Computed values

With RPBE + harmonic transition-state theory, we obtain for diffusion of interstitial phosphorus in Co [P63/mmc, no. 194] (ferromagnetic, along the fastest direction, lying in the (001) plane) (remark: not checked against measurements; most of the impurity would be trapped at vacancies, so a measured diffusivity would be lower) a log10 of the diffusion coefficient in m²/s at 100 °C of -11.0, a log10 of the diffusion coefficient in m²/s at 400 °C of -8.9, a log10 of the diffusion coefficient in m²/s at 800 °C of -7.9, an Arrhenius activation energy Ea of diffusion at 400 °C of 0.36 eV and a log10 of the diffusion pre-exponential factor D0 (m²/s) at 400 °C of -6.3.
Calculations on an added bromine atom in amorphous W2N (ensemble average over cells, tunneling effects ignored) with PBEsol + harmonic transition-state theory on rescaled r²SCAN geometries and vibrations (remark: not checked against measurements; a site's energy may be too low, if the glass itself settled; the glass itself settled at a saddle, which makes this unsure; a most stable site has a host atom moved to another place, and a lower one may have been missed; an unconverged hop may be higher; leaves out a cell with no converged saddle; for H in metallic glasses such barriers are mostly above the measured ones; a learned potential made the glass; may be off by several orders of magnitude) yield a log10 of the diffusion coefficient in m²/s at 25 °C of -79.0, a log10 of the diffusion coefficient in m²/s at 100 °C of -64.6 and a log10 of the diffusion coefficient in m²/s at 400 °C of -39.2.
With r²SCAN + harmonic transition-state theory, we obtain for diffusion of interstitial phosphorus in Pd [Fm-3m, no. 225] (remark: not checked against measurements; run without spin, though r2SCAN would give the crystal moments) a log10 of the diffusion coefficient in m²/s at 100 °C of -24.2, a log10 of the diffusion coefficient in m²/s at 400 °C of -15.9, a log10 of the diffusion coefficient in m²/s at 800 °C of -12.1, an Arrhenius activation energy Ea of diffusion at 400 °C of 1.38 eV and a log10 of the diffusion pre-exponential factor D0 (m²/s) at 400 °C of -5.6.
Calculations on an added nitrogen atom in amorphous Ir45Ta55 (ensemble average over cells, tunneling effects ignored) with RPBE + harmonic transition-state theory on rescaled r²SCAN geometries and vibrations (remark: not checked against measurements; for H in metallic glasses such barriers are mostly above the measured ones; a learned potential made the glass; may be off by several orders of magnitude) yield a log10 of the diffusion coefficient in m²/s at 25 °C of -53.1, a log10 of the diffusion coefficient in m²/s at 100 °C of -43.8 and a log10 of the diffusion coefficient in m²/s at 400 °C of -27.2.
Calculations on an added fluorine atom in amorphous Hf41Si11N48 (ensemble average over cells, tunneling effects ignored) with r²SCAN + harmonic transition-state theory (remark: not checked against measurements; a most stable site has a host atom moved to another place, and a lower one may have been missed; mostly host atoms move at a saddle, so the prefactor is poor; for H in metallic glasses such barriers are mostly above the measured ones; a learned potential made the glass; may be off by several orders of magnitude) yield a log10 of the diffusion coefficient in m²/s at 25 °C of -53.9, a log10 of the diffusion coefficient in m²/s at 100 °C of -44.5 and a log10 of the diffusion coefficient in m²/s at 400 °C of -27.7.
With r²SCAN + harmonic transition-state theory, we obtain for an added nitrogen atom in amorphous Ru37Ta37N26 (ensemble average over cells, tunneling effects ignored) (remark: not checked against measurements; exchange with the host's own atoms wasn't searched, and may be easier; for H in metallic glasses such barriers are mostly above the measured ones; a learned potential made the glass; may be off by several orders of magnitude) a log10 of the diffusion coefficient in m²/s at 25 °C of -43.4, a log10 of the diffusion coefficient in m²/s at 100 °C of -36.0 and a log10 of the diffusion coefficient in m²/s at 400 °C of -22.8.
With r²SCAN + harmonic transition-state theory, we obtain for an added oxygen atom in amorphous Ru46W28N26 (ensemble average over cells, tunneling effects ignored) (remark: not checked against measurements; the glass itself settled at a site, which makes this unsure; a most stable site has a host atom moved to another place, and a lower one may have been missed; leaves out a cell with no converged saddle; for H in metallic glasses such barriers are mostly above the measured ones; a learned potential made the glass; may be off by several orders of magnitude) a log10 of the diffusion coefficient in m²/s at 25 °C of -42.4, a log10 of the diffusion coefficient in m²/s at 100 °C of -35.2 and a log10 of the diffusion coefficient in m²/s at 400 °C of -22.6.
With PBEsol + harmonic transition-state theory on rescaled r²SCAN geometries and vibrations, we obtain for diffusion of interstitial carbon in Ta4N5 [I4/m, no. 87] (via kick-out of N by C, along the fastest diffusion direction, [001]) (remark: not checked against measurements; most of the impurity would be trapped at vacancies, so a measured diffusivity would be lower) a log10 of the diffusion coefficient in m²/s at 100 °C of -44.6, a log10 of the diffusion coefficient in m²/s at 400 °C of -27.1, a log10 of the diffusion coefficient in m²/s at 800 °C of -19.1, an Arrhenius activation energy Ea of diffusion at 400 °C of 2.89 eV and a log10 of the diffusion pre-exponential factor D0 (m²/s) at 400 °C of -5.5.
Calculations on diffusion of interstitial boron in PtAl2 [Fm-3m, no. 225] (in its equilibrium configuration B kicks out a host Pt atom and occupies its site) with r²SCAN + harmonic transition-state theory (remark: not checked against measurements; the lowest interstitial has a host atom off its site, which may take a high barrier to reach; in the undisturbed crystal it would dissolve less, bind to vacancies much more strongly and perhaps move faster; reaching this path from the most stable site may cost more) yield a log10 of the diffusion coefficient in m²/s at 100 °C of -25.6, a log10 of the diffusion coefficient in m²/s at 400 °C of -17.1, a log10 of the diffusion coefficient in m²/s at 800 °C of -13.2, an Arrhenius activation energy Ea of diffusion at 400 °C of 1.41 eV and a log10 of the diffusion pre-exponential factor D0 (m²/s) at 400 °C of -6.5.
Calculations on diffusion of interstitial helium in Mo3Si [Pm-3n, no. 223] with PBEsol + harmonic transition-state theory on rescaled r²SCAN geometries and vibrations (remark: not checked against measurements; most of the impurity would be trapped at vacancies, so a measured diffusivity would be lower) yield a log10 of the diffusion coefficient in m²/s at 100 °C of -10.1, a log10 of the diffusion coefficient in m²/s at 400 °C of -8.5, a log10 of the diffusion coefficient in m²/s at 800 °C of -7.9, an Arrhenius activation energy Ea of diffusion at 400 °C of 0.26 eV and a log10 of the diffusion pre-exponential factor D0 (m²/s) at 400 °C of -6.6.
With r²SCAN + harmonic transition-state theory, we obtain for an added oxygen atom in amorphous WN (ensemble average over cells, tunneling effects ignored) (remark: not checked against measurements; one hop may have a higher saddle; an unconverged hop may be higher; mostly host atoms move at a saddle, so the prefactor is poor; leaves out a cell with no converged saddle; for H in metallic glasses such barriers are mostly above the measured ones; a learned potential made the glass; may be off by several orders of magnitude) a log10 of the diffusion coefficient in m²/s at 25 °C of -51.3, a log10 of the diffusion coefficient in m²/s at 100 °C of -42.3 and a log10 of the diffusion coefficient in m²/s at 400 °C of -26.5.
With r²SCAN + harmonic transition-state theory, we obtain for diffusion of interstitial oxygen in TaB2 [P6/mmm, no. 191] (direction of maximum diffusivity, which lies in the (001) plane) (remark: not checked against measurements; the real crystal is probably full of vacancies, unlike this ideal one; a lower path may have been missed; most of the impurity would be trapped at vacancies, so a measured diffusivity would be lower) a log10 of the diffusion coefficient in m²/s at 100 °C of -19.0, a log10 of the diffusion coefficient in m²/s at 400 °C of -13.6, a log10 of the diffusion coefficient in m²/s at 800 °C of -11.1, an Arrhenius activation energy Ea of diffusion at 400 °C of 0.90 eV and a log10 of the diffusion pre-exponential factor D0 (m²/s) at 400 °C of -6.9.